{"formula": "V₂W₆Al", "sg": "C2/m, #12", "xc": "r2SCAN meta-GGA", "electron occupation of the 3d subshell per vanadium atom": 3.9, "occupied V 3d band center relative to the Fermi level [eV]": -1.64, "electron occupation of the 5d subshell per tungsten atom": 5.0, "occupied W 5d band center relative to the Fermi level [eV]": -2.65, "electron occupation of the 3p subshell per aluminum atom": 2.5, "occupied Al 3p band center relative to the Fermi level [eV]": -3.30}
{"formula": "TiCu₂Zn₄", "sg": "Cmmm, #65", "xc": "r2SCAN meta-GGA", "electron occupation of the 3d subshell per titanium atom": 3.1, "occupied Ti 3d band center relative to the Fermi level [eV]": -1.66, "electron occupation of the 3d subshell per copper atom": 9.7, "occupied Cu 3d band center relative to the Fermi level [eV]": -3.39, "electron occupation of the 3d subshell per zinc atom": 10, "occupied Zn 3d band center relative to the Fermi level [eV]": -7.83}
{"formula": "La₂CuAg", "sg": "Pmn2₁, #31", "xc": "r2SCAN meta-GGA", "electron occupation of the 5d subshell per lanthanum atom": 2.3, "occupied La 5d band center relative to the Fermi level [eV]": -1.58, "electron occupation of the 4f subshell per lanthanum atom": 0.1, "occupied La 4f band center relative to the Fermi level [eV]": -1.58, "electron occupation of the 3d subshell per copper atom": 9.7, "occupied Cu 3d band center relative to the Fermi level [eV]": -3.08}
{"formula": "SmAuPb", "sg": "P6₃/mmc, #194", "xc": "r2SCAN meta-GGA", "electron occupation of the 6p subshell per lead atom": 3.1, "occupied Pb 6p band center relative to the Fermi level [eV]": -2.64}
{"formula": "La₁₁Mg₉Co₄", "sg": "Cmmm, #65", "xc": "r2SCAN meta-GGA", "electron occupation of the 5d subshell per lanthanum atom": 2.7, "occupied La 5d band center relative to the Fermi level [eV]": -1.37, "electron occupation of the 4f subshell per lanthanum atom": 0.1, "occupied La 4f band center relative to the Fermi level [eV]": -0.96, "electron occupation of the 3d subshell per cobalt atom": 7.8, "occupied Co 3d band center relative to the Fermi level [eV]": -2.03}
{"formula": "CeZnGeH", "sg": "P3m1", "xc": "r2SCAN meta-GGA", "electron occupation of the 4s subshell per germanium atom": 1.4, "VBM-referenced center of mass of the occupied Ge 4s partial DOS [eV]": -8.66, "electron occupation of the 4p subshell per germanium atom": 3.5, "VBM-referenced center of mass of the occupied Ge 4p partial DOS [eV]": -2.26, "electron occupation of the 1s subshell per hydrogen atom": 1.2, "VBM-referenced center of mass of the occupied H 1s partial DOS [eV]": -4.94}
{"formula": "Pb₇Cl₂F₁₂", "sg": "P6̄, #174", "xc": "r2SCAN meta-GGA", "electron occupation of the 2p subshell per fluorine atom": 5.6, "VBM-referenced center of mass of the occupied F 2p partial DOS [eV]": -2.82}
{"formula": "neptunium tetrabromide (NpBr₄)", "sg": "P2/c, #13", "xc": "r2SCAN+rVV10", "electron occupation of the 6d subshell per neptunium atom": 2.2, "electron occupation of the 5f subshell per neptunium atom": 3.9, "VBM-referenced center of mass of the occupied Np 5f partial DOS [eV]": -0.85, "electron occupation of the 4p subshell per bromine atom": 5.2, "VBM-referenced center of mass of the occupied Br 4p partial DOS [eV]": -1.87}
{"formula": "type-d potassium copper fluoride", "xc": "r2SCAN+U", "electron occupation of the 3p subshell per potassium atom": 6.0, "VBM-referenced center of mass of the occupied K 3p partial DOS [eV]": -10.80, "electron occupation of the 3d subshell per copper atom": 9.1, "VBM-referenced center of mass of the occupied Cu 3d partial DOS [eV]": -2.82, "electron occupation of the 2p subshell per fluorine atom": 5.8, "VBM-referenced center of mass of the occupied F 2p partial DOS [eV]": -2.81}
{"formula": "Ca₃Pt₂P₃", "sg": "Cmcm, #63", "xc": "r2SCAN meta-GGA", "electron occupation of the 5d subshell per platinum atom": 9.2, "occupied Pt 5d band center relative to the Fermi level [eV]": -3.73, "electron occupation of the 3p subshell per phosphorus atom": 4.2, "occupied P 3p band center relative to the Fermi level [eV]": -3.63}
{"formula": "Zr6CrSi2", "sg": "P-62m", "xc": "r2SCAN meta-GGA", "electron occupation of the 4d subshell per zirconium atom": 3.1, "occupied Zr 4d band center relative to the Fermi level [eV]": -1.60, "electron occupation of the 3d subshell per chromium atom": 5.1, "occupied Cr 3d band center relative to the Fermi level [eV]": -1.95, "electron occupation of the 3p subshell per silicon atom": 3.1, "occupied Si 3p band center relative to the Fermi level [eV]": -2.54}
{"formula": "KBeTiTe₃", "sg": "P2₁/m, #11", "xc": "r2SCAN+rVV10", "electron occupation of the 3p subshell per potassium atom": 6.0, "occupied K 3p band center relative to the Fermi level [eV]": -14.86, "electron occupation of the 3d subshell per titanium atom": 2.8, "occupied Ti 3d band center relative to the Fermi level [eV]": -1.91, "electron occupation of the 5s subshell per tellurium atom": 1.7, "occupied Te 5s band center relative to the Fermi level [eV]": -11.36}